Simulation summary

Calculations on P substituting for N (site 1 of 2) in Ta3CN2 (Cm) (1 in 12) with SevenNet-l3i5 (machine-learned potential) yield a ΔE_sub of 2.69 eV. With GGA-PBE, we obtain for an ultrathin sheet of Hf3ZrS12 (remark: doubtful: it includes the strain energy of another functional's geometry) a ΔE_mix vs. isostructural 2D ZrS3 and 2D HfS3 of 0.023 meV per atom. With r²SCAN, we obtain for the (11-20) surface of AgGaNBr (R3m) (5.0 Å film) an electron affinity (EA) of 4.74 eV. With GGA-PBE, we obtain for the In2Ga3N2As3(100) surface (Imm2, No. 44) (film thickness 5.8 Å) a surface energy σ of 0.62 J/m2. Calculations on InGa3AlAs5 (Imm2, No. 44) with HSEsol yield a calculated band gap of 1.22 eV. With SevenNet-0 (machine-learned potential), we obtain for InTiF4 (P-43m, No. 215) a formation enthalpy of -2.65 eV per atom. With MACE-MPA-0 (machine-learned potential), we obtain for Li4ZrPbO6 (C2, No. 5) a transverse elastic wave velocity in the polycrystal of 2.831 km/s and a Debye temperature from elastic constants of 423.8 K. With HSE06@PBE, we obtain for a (010) film of GaAl2As3 (about 12 Å thick ({110} on the underlying cubic axes)) a VBM depth below vacuum of 5.54 eV. Calculations on a neutral missing Ge atom (site 1 of 4) in Ge4Si (P-1, No. 2) (simulation box of 30 atoms) with GGA-PBE yield an average outward displacement of the defect's nearest neighbors of -0.608 Å and a greatest distance moved by any host atom of 2.213 Å. With GGA-PBE, we obtain for TaWC (P3m1) an a-axis lattice constant of 3.101 Å and a lattice parameter c of 4.781 Å. With GGA-PBE, we obtain for Sr2HgBi2 (Ibam, No. 72) a N(E) within ~0.4 eV of EF of 0.212 states/eV per atom. With PET-MAD-S 1.6 (machine-learned potential), we obtain for a neutral S vacancy in Hf2SSe2Te (P3m1) (24-atom cell, from the pure elements) (remark: doubtful: it includes the strain energy of another functional's geometry) a formation energy E_f of 4.49 eV. With GGA-PBE, we obtain for YScAlN3 (Pmmm, No. 47) a volume per atom of 11.8 Å³/atom. With GGA-PBE, we obtain for Ba2TiVS6 (P-3m1, No. 164) a volume per atom of 22.6 Å³/atom. With HSEsol, we obtain for Ga2SeS (P-3m1, No. 164) a calculated direct gap Eg,dir of 1.985 eV. Calculations on the BaHgPb(001) surface (C2/m, No. 12) (film thickness 18.3 Å) with GGA-PBE yield a N(E) within ~0.2 eV of EF of 0.389 states/eV per atom.